Simulation summary

At the r2SCAN level, CuAsSe (space group P-3m1, no. 164) shows a resistivity times mean free path along worst axis of 30.7 ×10⁻¹⁶ Ω m².

According to r2SCAN, SrIr4Sn6 (space group I-42m) has a resistivity times mean free path along worst axis of 91.7 ×10⁻¹⁶ Ω m².

According to r2SCAN, RuRhSn4 (space group I4/mcm, no. 140) has a resistivity times mean free path along worst axis of 24.8 ×10⁻¹⁶ Ω m².

At the r2SCAN level, GdSnGe (space group Cmcm, no. 63) shows a resistivity times mean free path along worst axis of 42.5 ×10⁻¹⁶ Ω m².

According to r²SCAN+rVV10, Sr2Mg3Bi4 (space group Cmce, no. 64) has a resistivity times mean free path along worst axis of 198 ×10⁻¹⁶ Ω m².

At the r2SCAN level, CuInGa (space group P4/nmm, no. 129) shows a resistivity times mean free path along worst axis of 10.0 ×10⁻¹⁶ Ω m².

According to r2SCAN, SrIrAl4 (space group Pmma, no. 51) has a resistivity times mean free path along worst axis of 30.9 ×10⁻¹⁶ Ω m².

At the r2SCAN level, Pt2TaGa (space group P6_3/mmc, no. 194) shows a resistivity times mean free path along worst axis of 22.6 ×10⁻¹⁶ Ω m².

According to r2SCAN, VMnB4 (space group I-4m2) has a resistivity times mean free path along worst axis of 28.4 ×10⁻¹⁶ Ω m².

At the r2SCAN level, Sr3Rh2 (space group Cmmm) shows a resistivity times mean free path along worst axis of 38.8 ×10⁻¹⁶ Ω m² and a spin polarisation of current of -1 %.

According to r2SCAN, Ca2ZrNbN4 (space group P2/m) has a resistivity times mean free path along worst axis of 21.0 ×10⁻¹⁶ Ω m².

According to r2SCAN, Pd6In2B (space group P4/mmm, no. 123) has a resistivity times mean free path along worst axis of 22.3 ×10⁻¹⁶ Ω m².

According to r2SCAN, Sr2AuAl4Si3 (space group P-4m2, no. 115) has a resistivity times mean free path along worst axis of 182 ×10⁻¹⁶ Ω m².

At the r2SCAN level, CaMgAu2Al (space group I-4m2, no. 119) shows a resistivity times mean free path along worst axis of 16.2 ×10⁻¹⁶ Ω m².

According to r2SCAN, ZrCo5Ga7 (space group Imm2, no. 44) has a resistivity times mean free path along worst axis of 29.8 ×10⁻¹⁶ Ω m² and a spin polarisation of current of 47 %.

At the r2SCAN level, NiPd3Cu12 (space group P4/mmm, no. 123) shows a resistivity times mean free path along worst axis of 8.76 ×10⁻¹⁶ Ω m².

At the r2SCAN level, SrMg4ZnIn2 (space group R-3m, no. 166) shows a resistivity times mean free path along worst axis of 38.1 ×10⁻¹⁶ Ω m².

According to r2SCAN, CaLaAgSi3 (space group Fmmm, no. 69) has a resistivity times mean free path along worst axis of 43.7 ×10⁻¹⁶ Ω m².

According to r2SCAN, CuZrTiS4 (space group Imma, no. 74) has a resistivity times mean free path along worst axis of 37.4 ×10⁻¹⁶ Ω m² and a spin polarisation of current of 31 %.

According to r2SCAN, Pd2PtAg2Au2 (space group C2/m, no. 12) has a resistivity times mean free path along worst axis of 20.4 ×10⁻¹⁶ Ω m².

According to r2SCAN, Y3Mg3Cu2Ga (space group P-62m, no. 189) has a resistivity times mean free path along worst axis of 31.1 ×10⁻¹⁶ Ω m².

According to r2SCAN, Y2PtAl (space group P2_1/m, no. 11) has a resistivity times mean free path along worst axis of 34.3 ×10⁻¹⁶ Ω m².

At the r2SCAN level, Ti6Ga5Al (space group C2/m, no. 12) shows a resistivity times mean free path along worst axis of 13.5 ×10⁻¹⁶ Ω m².

At the r2SCAN level, Y2Ni3CuAs4 (space group P-4m2, no. 115) shows a resistivity times mean free path along worst axis of 28.2 ×10⁻¹⁶ Ω m².

According to r2SCAN, Ti6TaIn5 (space group Cmmm, no. 65) has a resistivity times mean free path along worst axis of 76.0 ×10⁻¹⁶ Ω m².

According to r2SCAN, La3Ir8In (space group R3m, no. 160) has a resistivity times mean free path along worst axis of 17.1 ×10⁻¹⁶ Ω m².

At the r2SCAN level, La2YCoIn (space group P4/mmm, no. 123) shows a resistivity times mean free path along worst axis of 26.3 ×10⁻¹⁶ Ω m².

According to r2SCAN, CoNi15Ge4 (space group P4/mmm) has a resistivity times mean free path along worst axis of 49.0 ×10⁻¹⁶ Ω m² and a spin polarisation of current of 39 %.

According to r2SCAN, Mn2CoPt5 (space group Pbam, no. 55) has a resistivity times mean free path along worst axis of 22.5 ×10⁻¹⁶ Ω m².

At the r²SCAN+rVV10 level, PdZr2Se6 (space group C2/m, no. 12) shows a resistivity times mean free path along worst axis of 941 ×10⁻¹⁶ Ω m².

At the r2SCAN level, Nb3FeB7 (space group Cmcm, no. 63) shows a resistivity times mean free path along worst axis of 22.8 ×10⁻¹⁶ Ω m².

At the r2SCAN level, Au2Ga (space group Cmc2_1, no. 36) shows a resistivity times mean free path along worst axis of 27.3 ×10⁻¹⁶ Ω m².